Simulation summary

DFT (PBEsol) run on BaMgPt2Zn in I-4m2 finished: elastic modulus C33 = 127.0 GPa, elastic modulus C44 = 31.51 GPa, intraband plasma frequency ω_p (isotropic average) = 3.951 eV, bare in-plane plasma frequency ω_p,ab = 3.898 eV, ħω_p,c = 4.055 eV, mean ρ_0 × λ over crystal directions = 19.92 10⁻¹⁶ Ω m²
DFT (PBEsol) run on Ru-Ir-Cu compound RuIrCu in P4/nmm, no. 129 finished: elastic modulus C33 = 334.2 GPa, elastic modulus C44 = 172.0 GPa, intraband plasma frequency ω_p (isotropic average) = 6.208 eV, bare in-plane plasma frequency ω_p,ab = 6.802 eV, ħω_p,c = 4.805 eV, mean ρ_0 × λ over crystal directions = 6.955 10⁻¹⁶ Ω m²
DFT (PBEsol) run on CsNaS in R-3m finished: elastic modulus C33 = 13.14 GPa, elastic modulus C44 = 11.62 GPa, Poisson's ratio (Hill) = 0.292, longitudinal sound velocity v_l (polycrystalline) = 2.707 km s⁻¹, isotropic aggregate V_S = 1.468 km s⁻¹, Debye temperature from elastic constants = 151.4 K
DFT (PBEsol) run on B7P2As3Sb2 in R3m finished: elastic modulus C33 = 328.9 GPa, elastic modulus C44 = 105.3 GPa, Poisson's ratio (Hill) = 0.161, theoretical Vickers hardness (H_v, empirical model) = 17.66 GPa, longitudinal sound velocity v_l (polycrystalline) = 7.549 km s⁻¹, isotropic aggregate V_S = 4.800 km s⁻¹
DFT (PBEsol) run on hafnium ruthenium silicide (HfRu₂Si₂) in I4/mmm, no. 139 finished: elastic modulus C33 = 337.4 GPa, elastic modulus C44 = 69.33 GPa, Poisson's ratio (Hill) = 0.324, longitudinal sound velocity v_l (polycrystalline) = 5.804 km s⁻¹, isotropic aggregate V_S = 2.964 km s⁻¹, Debye temperature from elastic constants = 399.4 K
hybrid DFT (HSE06) run on Ta4Cu3 in P6/mmm finished: elastic modulus C33 = 376.6 GPa, elastic modulus C44 = 67.66 GPa, Poisson's ratio (Hill) = 0.301, longitudinal sound velocity v_l (polycrystalline) = 4.667 km s⁻¹, isotropic aggregate V_S = 2.490 km s⁻¹, Debye temperature from elastic constants = 333.4 K
DFT (LDA) run on calcium mercury bromide (CaHgBr₂) in R3̄m, no. 166 finished: elastic modulus C33 = 21.30 GPa, elastic modulus C44 = 5.67 GPa, Poisson's ratio (Hill) = 0.296, longitudinal sound velocity v_l (polycrystalline) = 2.156 km s⁻¹, isotropic aggregate V_S = 1.161 km s⁻¹, Debye temperature from elastic constants = 122.8 K
hybrid DFT (HSE06) run on Ba-Cu-Sn compound BaCuSn in P4/nmm, no. 129 finished: elastic modulus C33 = 42.69 GPa, elastic modulus C44 = 15.12 GPa, Poisson's ratio (Hill) = 0.244, longitudinal sound velocity v_l (polycrystalline) = 3.146 km s⁻¹, isotropic aggregate V_S = 1.831 km s⁻¹, Debye temperature from elastic constants = 196.2 K
DFT (PBEsol) run on Al3TiRh4 in P4/mmm finished: elastic modulus C33 = 274.7 GPa, elastic modulus C44 = 109.5 GPa, Poisson's ratio (Hill) = 0.350, longitudinal sound velocity v_l (polycrystalline) = 6.084 km s⁻¹, isotropic aggregate V_S = 2.919 km s⁻¹, Debye temperature from elastic constants = 410.5 K
DFT (PBEsol) run on CsKRb₂Ag₄Te₄ in I4mm, no. 107 finished: elastic modulus C33 = 28.44 GPa, elastic modulus C44 = 7.22 GPa, Poisson's ratio (Hill) = 0.290, longitudinal sound velocity v_l (polycrystalline) = 2.523 km s⁻¹, isotropic aggregate V_S = 1.371 km s⁻¹, Debye temperature from elastic constants = 144.1 K
DFT (r2SCAN) run on Ca₂Au₂AsBi in P3m1, no. 156 finished: elastic modulus C33 = 42.47 GPa, elastic modulus C44 = 25.87 GPa, Poisson's ratio (Hill) = 0.296, longitudinal sound velocity v_l (polycrystalline) = 3.094 km s⁻¹, isotropic aggregate V_S = 1.666 km s⁻¹, Debye temperature from elastic constants = 191.0 K
DFT (PBEsol) run on potassium sodium niobium oxide (K₂NaNbO₄) in I4̄, no. 82 finished: elastic modulus C33 = 28.74 GPa, elastic modulus C44 = 19.54 GPa, Poisson's ratio (Hill) = 0.361, longitudinal sound velocity v_l (polycrystalline) = 3.994 km s⁻¹, isotropic aggregate V_S = 1.863 km s⁻¹, Debye temperature from elastic constants = 234.2 K
DFT (r2SCAN) run on chalcopyrite CuGaSe2 in I-42d, at 1 GPa finished: elastic modulus C33 = 102.8 GPa, elastic modulus C44 = 44.55 GPa, Poisson's ratio (Hill) = 0.310, longitudinal sound velocity v_l (polycrystalline) = 4.588 km s⁻¹, isotropic aggregate V_S = 2.409 km s⁻¹, Debye temperature from elastic constants = 288.3 K; vs experimental value: CuGaSe2 (I-42d) at ambient pressure: Debye temperature 262 K (extrapolated to 0 K)
DFT (PBEsol) run on V₂CSn MAX phase finished: elastic modulus C33 = 272.1 GPa, elastic modulus C44 = 98.66 GPa, Poisson's ratio (Hill) = 0.265, longitudinal sound velocity v_l (polycrystalline) = 5.922 km s⁻¹, isotropic aggregate V_S = 3.350 km s⁻¹, Debye temperature from elastic constants = 469.9 K
DFT (PBEsol) run on titanium molybdenum nitride (TiMo₃N₄) in P6̄m2, no. 187 finished: elastic modulus C33 = 751.4 GPa, elastic modulus C44 = 242.3 GPa, Poisson's ratio (Hill) = 0.233, longitudinal sound velocity v_l (polycrystalline) = 8.866 km s⁻¹, isotropic aggregate V_S = 5.230 km s⁻¹, Debye temperature from elastic constants = 808.6 K
DFT (PBEsol) run on Hg3SnSeTe3 in P4/mmm finished: elastic modulus C33 = 108.5 GPa, elastic modulus C44 = 16.54 GPa, Poisson's ratio (Hill) = 0.331, longitudinal sound velocity v_l (polycrystalline) = 3.055 km s⁻¹, isotropic aggregate V_S = 1.534 km s⁻¹, Debye temperature from elastic constants = 170.8 K